First-principles data

Task: estimate the ωB97M-V//r2SCAN+rVV10 result for the reaction Ca* + 2 F* + 2 H2(g) → Ca vacancy + CaH2(g) + 2 HF(g) at a top Ca atom (originally bonded to 7 F) on CaF2 (111) (surface area of 1.52 nm² per cell) (remark: r2SCAN+rVV10 missed its lab check on which materials etch).
Answer: overall reaction energy, normalized per atom removed 10.99 eV